First-principles data

Calculations on HfCl₄ on hydroxylated anatase TiO₂(001) with 4.7 terminal OH per nm² (non-dissociative adsorption, θ = 0.78 nm⁻²) with r²SCAN+rVV10 (remark: the real surface's reconstruction is left out) yield a shortest bond from adsorbate Cl to surface Ti of 2.54 Å, a shortest bond from adsorbate Hf to surface O of 2.08 Å and a largest change in Hf-Cl bond length on adsorption of 0.218 Å.